Computed values

1. gaseous GeH(GeH3), name: (germyl)hydridogermanium: binary-encounter-Bethe (BEB) theory on Hartree-Fock orbitals with an ωB97M-V threshold (remark: this method missed its lab check) maximum of the total ionization cross section σ_ion(E) for electron collisions 9.45 Å²
2. monoclinic hafnia, Sr_{Hf}-C_{O} associate, charge -1, spin 1/2, on the O site with 3 Hf at a mean 2.08 Å, about C1 symmetry, nucleus: Hf with 6 O at 2.02 to 2.29 Å and 1 C at 2.25 Å, 2.25 Å from the atom with the most spin: DD-PBE0 on HSE06 geometries net unpaired spin inside the atomic Voronoi polyhedron 0.011 electrons
3. HF(aq) with H3O⁺(aq) cleaving the Si-Si bond of SiH2-Si on an edge of a ten-atom silicon cluster capped with H modelling a (100) surface, 3 more waters included explicitly, 1 mol dm⁻³ etchant with its components already associated, proceeds directly with no adduct: r²SCAN-D4/SMD//B3LYP-D4 (remark: this method missed its lab check; the change with temperature is unreliable) log₁₀(k_TST/s⁻¹) per bond (80 °C, [preassociated etchant] = 1 M) -8.1
4. the aqueous cleavage of the Si-N bond of SiF3-NHBH2 (a cluster model of SiBN) by acid hydrolysis with H3O⁺, 3 further explicit waters, etchant at 1 mol/L, associative path: ωB97M-V/SMD//B3LYP-D4 (remark: this method missed its lab check; probably too high, as the hydronium must stay beside the bond) ΔGRC relative to isolated reactants (T = 25 °C) 36.0 kJ/mol, free energy of the Si–O bond-forming transition state TS1 relative to the isolated reactants at 25 °C 53.9 kJ/mol, ΔG of the first intermediate (adduct) vs. separated reactants at 25 °C 52.3 kJ/mol, free energy of the second transition state (formation of the Si–O bond) relative to the isolated reactants at 25 °C 88.4 kJ/mol, ΔG of the second intermediate vs. separated reactants (adduct, 25 °C) 72.0 kJ/mol, ΔG‡ for H transfer via TS3 measured from the separated reactants at 25 °C 78.0 kJ/mol
5. Ti_4 on single-layer MoSe2, most stable three-dimensional or standing geometry: r²SCAN+rVV10 shortest Ti-Ti bond length in the cluster 2.56 Å, min. distance to a surface selenium atom 2.40 Å, Bader net charge on the supported cluster (positive = electron-deficient) 2.39 e, Hirshfeld-partitioned net spin moment on the supported cluster 2.1 Bohr magnetons, E_adh (vs. isolated cluster at its as-adsorbed geometry, positive if bound) 5.47 eV
6. (2×1)-reconstructed Ge(100) surface with each dimer capped by one SH and one H and all SH on the same side of the row, band of the Mo-S stretch of S bonded to Ge and Mo (one mode per cell) at the reacting site after the step S-H* + MoO2Cl2 → S-MoO2Cl* + HCl, in-plane cell area of 1.3 nm²: DFT (PBEsol) (remark: not checked against measurements; the product may have lower forms; rough, from few k-points) total in-plane IR intensity per cell (both components added) 180 km/mol
7. Y2Si2O7 (amorphous), reaction Si-O + NH3 → Si-NH2 + H-O of one molecule with one Si-O bond, at the transition state, for one typical 1.64 Å Si–O bond, with the attacked Si bonded to 4 O and the leaving O to 1 Si and 2 Y at 121° and 128° to the bond: r²SCAN+rVV10 (remark: a learned potential made the glass; other bonds change too; the highest of 4 saddles; the H passes by way of another atom; a higher saddle may lie on the way) internuclear distance r between the attacked silicon and the leaving oxygen 2.57 Å, distance of the molecule's nitrogen atom from the attacked silicon atom 1.76 Å, N(molecule)–H(transferred) distance 2.34 Å, leaving O–transferred H separation 1.00 Å
8. sphalerite-type ZnS(110) with one H2S for each top-layer Zn, one third of them dissociated into SH and H, Cl atom (in Cl4Hf; bonded to Hf, and to Zn of the surface) of reacted HfCl4 (turned into Cl4H2HfS (with H2S from the slab, on S and Zn)), surface coverage 0.82 nm⁻²: r²SCAN on r²SCAN+rVV10 geometries (remark: the surface is metastable, as it has a lower form; other products may be lower) Cl Bader charge (ground state) -0.68 e, Bader atomic charge q(Cl) in the core-hole final state, hole charge counted 0.00 e, Bader electron gain ΔN of the adsorbate in response to core ionization (overestimates the transferred charge) 0.20
9. CH3CH2CHC(a) → CH3CHCHC(a) + H(a) on the Rh(100) facet: rev-vdW-DF2 carbon-hydrogen distance in the activated complex (bond being broken) 1.38 Å, absolute value of the transition-state imaginary frequency, frozen slab 498 1/cm, q_ads(TS), net Bader charge -0.31 e, ZPVE correction to the forward barrier height -0.14 eV
10. a-Ga2O3, O atom (bonded to 3 Ga; 2.39 Å from the defect) at an O vacancy (charge 0; the missing O was bonded to 4 Ga; nearest metals Ga at 1.2 Å, Ga at 1.7 Å, Ga at 2.2 Å, Ga at 2.5 Å and Ga at 3.5 Å): LAK on r²SCAN geometries (remark: such values missed their lab check; a learned potential made the glass) electric quadrupole coupling constant C_Q of the O-17 nucleus 3.79 MHz
11. bimolecular gas-phase exchange NbBr5 + BCl3 → NbBr4Cl + BBrCl2: transition-state theory with Eckart tunneling on ωB97M-V//ωB97X-D3(BJ) (remark: not checked against measurements) decadic logarithm of the fraction of reactive collisions in the infinite-pressure limit at 100 °C -7.5, decadic logarithm of the fraction of reactive collisions in the infinite-pressure limit at 200 °C -7.1, decadic logarithm of the fraction of reactive collisions in the infinite-pressure limit at 300 °C -6.8, decadic logarithm of the fraction of reactive collisions in the infinite-pressure limit at 400 °C -6.6
12. one sulfur atom adsorbed on a 1T-phase SnS2 monolayer: transition-state theory on r²SCAN+rVV10 (remark: this method missed its lab check on barriers; the prefactor is assumed, and may be tenfold off) hop frequency per pathway in the easiest direction at 25 °C 0.92 s⁻¹, hop frequency per pathway in the easiest direction at 100 °C 440 s⁻¹, hop frequency per pathway in the easiest direction at 250 °C 530000 s⁻¹, hop frequency per pathway in the easiest direction at 400 °C 2.9e+07 s⁻¹
13. La2Si2O7 (amorphous), reaction Si-O + CH3OH → Si-OCH3 + H-O of one molecule with one Si-O bond, at the bond site of the lowest-energy saddle point identified: PBE0-D3(BJ) on r²SCAN+rVV10 geometries (remark: barely checked against measurements; a learned potential made the glass; probably about 0.2 eV too low, to judge by coupled cluster on molecules; the search is unsure in glasses with a metal; the molecule may have easier ways to react; includes the molecule's move from another atom, where it may react more easily) activation energy relative to the molecule's lowest-energy state next to the bond 1.09 eV
14. baddeleyite (zirconium dioxide), vanadium dopant on a Zr site, total magnetic moment 0 μB for q = +1 and 1 μB for q = 0: HISS (remark: this method missed its lab check) trap level Et − Ev (1+/0) 1.82 eV, trap depth Ec − Et (1+/0) 4.31 eV
15. rhombohedral BTO, Si_{Ti} defect: r2SCAN meta-GGA (remark: this charge state isn't settled) Q_Bader(Si), q = +2 3.32 e, Q_Bader(Si), q = +1 3.30 e
16. vanadium (V) [Im-3m, no. 229], Cl_{i} defect, HCl and H2 partial pressures of 1 bar each, compound formation neglected: r2SCAN meta-GGA (remark: not checked against measurements; run without spin, though r2SCAN would give the crystal moments) log10 of the chlorine solubility (atoms per host atom) at 100 °C -28.4, log10 of the chlorine solubility (atoms per host atom) at 400 °C -18.0, log10 of the chlorine solubility (atoms per host atom) at 800 °C -13.1
17. amorphous In-Ga-Zn oxide (In:Ga:Zn = 5:1:6), O atom (neighbours In at 2.12 Å (which has 4 O), In at 2.26 Å (4 O), In at 2.30 Å (6 O), In at 2.43 Å (6 O); 2.53 Å from the defect) at an O vacancy holding one H (charge 0; as H on metal; the missing O was bonded to 2 In and 2 Zn; nearest metals Zn at 1.9 Å, In at 2.0 Å, In at 2.0 Å, Zn at 2.3 Å and Zn at 3.1 Å): LAK on r²SCAN geometries (remark: a learned potential made the glass; it may ionize in a larger cell; this form is never the stable one in HSE06) site-projected s spin magnetisation (PAW sphere) 0.004 electrons, p-orbital spin population in the atom's PAW sphere 0.053 electrons
18. (CH3)2NNH2 adsorbed on Ru(0001) precovered with 1.9 (MeCp) per nm², 1.59 nm² cell: optB88-vdW//rev-vdW-DF2 (remark: the same calculation in rev-vdW-DF2 missed its lab check on clean surfaces; the clean surface's cell may differ in width) change in adsorbate binding energy from the clean surface (positive = weakened, negative = strengthened) 0.49 eV
19. gaseous AlMe2(iPr), name: isopropyldimethylaluminium: binary-encounter-Bethe (BEB) theory on G0W0 levels//ωB97X-D3(BJ) (remark: not checked against measurements) total electron-impact ionization cross section at 70 eV 19.2 Å², total electron-impact ionization cross section at 100 eV 18.3 Å², total electron-impact ionization cross section at 200 eV 14.1 Å², total electron-impact ionization cross section at 500 eV 8.05 Å², total electron-impact ionization cross section at 1000 eV 4.83 Å²
20. WOCl4 on Si-terminated tetragonal WSi2(112) in the presence of preadsorbed oxygen (12.1 × 10¹⁴ atoms/cm²), in-plane cell area 1.24 nm²: rev-vdW-DF2 (remark: the surface itself rearranges; it may split as it lands; may include a further rebuilding of the surface) adsorbate net charge from Bader charge analysis -0.82 e, ΔΦ (after minus before adsorption) -0.19 eV, highest unscaled harmonic adsorbate frequency ω_max 760 1/cm
21. antipolar orthorhombic (Pbca) HfO2 with La on 6.25% of the cation sites and compensating vacancies on 1.56% of the O sites, clamped to the polar phase's (001) plane at -2% biaxial strain, in its own lowest orientation, one quasi-random Hf30La2O63 cell: r²SCAN+rVV10 (remark: not checked against measurements) pseudocubic lattice parameter, shortest axis 4.943 Å, intermediate axis length of the pseudocubic unit cell 5.158 Å, longest pseudocubic lattice parameter 5.261 Å
22. cubic zinc telluride, Mo_{Zn} defect, growth conditions chosen to minimise the dopant's formation energy, chemical potentials of 0 eV (Mo) and -0.56 eV (Zn) referenced to the elements: r²SCAN+rVV10 with HSE06 band edges (remark: not checked against measurements) defect formation energy ΔHD,q (q = +2, EF = EV) 1.37 eV, defect formation energy ΔHD,q (q = +1, EF = EV) 1.77 eV, defect formation energy ΔHD,q (q = -1, EF = EV) 4.66 eV, defect formation energy ΔHD,q (q = -2, EF = EV) 6.95 eV
23. Si dangling bond with three N back-bonds and added NH2 near the Si3N4 interface on the polar faces of GaN, 1.0 Å into amorphous Si3N4 from interface 2 (N face, (000-1), of GaN): r2SCAN meta-GGA (remark: one site in one model; shallow levels aren't counted; a lower structure may be missing; the carrier is trapped on other atoms nearby) stable charge state q at EF = EV (GaN) 1 e, favored charge state under n-type-limit conditions, EF = EC of GaN 0.00 e
24. non-crystalline Si2N2O with functional groups at areal densities of 1.7 nm⁻² (NH2), 3.4 nm⁻² (OH) and 3.4 nm⁻² (NH), etch step (*NH)2(*O)Si(OH) + HCl(g) → (*NH)2SiCl(OH) + *OH (HCl breaking the Si-O back bond), fourfold-coordinated Si, initially 1.62/1.66 Å from its O neighbors and 1.70/1.73 Å from its N neighbors, 1.66 Å bond dissociates, 1.18 nm² simulation cell: r²SCAN+rVV10 (remark: its edge-sharing tetrahedra may be unusually reactive; one patch of a glass that a learned potential made; one site of one small amorphous model; the surface is metastable, as it has a lower form) ZPE(product) − ZPE(separated reactants) 0.09 eV